tetragonal Ti<sub>2</sub>RhCo<sub>5</sub> (No. 139), Al substitutional on Co (Al<sub>Co</sub>) (next to 8 Co and 4 Ti), sublattice concentration 1/20; DFT (r2SCAN) (remark: doubtful); net spin moment of the cell: 18 μB
Fr2RbLuF6 (Fm-3m), O substituting for F, 1 in 18; DFT (PBEsol); net spin moment of the cell: 1 μB; largest spin moment on one atom: 0.828 μB